DFT results

[r²SCAN+rVV10] TiN (100), bare, reaction [C6H6N]* + Ru(chd)(CO)3 → [C6H6N]Ru(chd)(CO)2* + CO (Ru(chd)(CO)3 = tricarbonyl(1,3-cyclohexadiene)ruthenium) at a full inhibitor layer of aniline (bound by aniline → C6H6N* + ½ H2; 4.5 per nm²), less one molecule per cell,, surface cell area 1.78 nm² (remark: not checked against measurements; a spectator ligand has slipped on or left its metal; an unconfirmed saddle): E_TS − E(separated reactants) = 1.78 eV, barrier height measured from the adsorbed state = 2.37 eV
[r²SCAN+rVV10] amorphous HfO2 surface with an OH density of 6.7 nm⁻², reaction [C4H9S]* + ZrCp(NMe2)3 → NMe2* + [C4H9S]Zr(C5H5)(NMe2)2 (ZrCp(NMe2)3 = (cyclopentadienyl)tris(dimethylamido)zirconium) at a full inhibitor layer of butanethiol (bound by BuSH + OH* → C4H9S* + H2O; 3.3 per nm²), surface cell area 1.19 nm² (remark: not checked against measurements; one patch of a glass that a learned potential made): ΔE_r for forming the adsorbed products from the non-interacting reactants = -0.52 eV, ΔE, separated reactants → separated products = 0.23 eV
[r²SCAN+rVV10] bare W(110) slab, reaction WOCl4 → WOCl3* + Cl* at a full inhibitor layer of aniline (bound by aniline → C6H6N* + ½ H2; 2.7 per nm²), less one molecule per cell,, surface cell area 1.48 nm² (remark: not checked against measurements): ΔE_r for forming the adsorbed products from the non-interacting reactants = -5.17 eV
[transition-state theory on rev-vdW-DF2//r²SCAN+rVV10] amorphous SiO2 surface with an OH density of 4.1 nm⁻², reaction O-[C3H9Si]* + Y(MeCp)3 → O-Y(MeCp)2* + [C3H9Si]MeCp (Y(MeCp)3 = tris(methylcyclopentadienyl)yttrium) at a full inhibitor layer of (dimethylamino)trimethylsilane (bound by SiMe3(NMe2) + H* → SiC3H9* + C2H7N; 2.8 per nm²), 1.45 nm² surface unit cell, gas-phase pressure of 10 Pa (remark: not checked against measurements; a higher saddle may lie on the way; a spectator ligand has slipped on or left its metal; one patch of a glass that a learned potential made; the slab has a lower form; with estimated vibrations): common logarithm of the net per-site reaction rate in s⁻¹ at 150 °C, competition from other reactions ignored = -39.4, common logarithm of the net per-site reaction rate in s⁻¹ at 250 °C, competition from other reactions ignored = -32.4, common logarithm of the net per-site reaction rate in s⁻¹ at 350 °C, competition from other reactions ignored = -27.6